Task: estimate the DSH result for orthorhombic AlIn₂ScN₄ (Pmm2).
Answer: computed E_g (direct) 2.597 eV

Q: What does HSE06 give for rhombohedral TiIn₂ZnO₆ (R3)?
A: The computed E_g (direct) is 4.198 eV.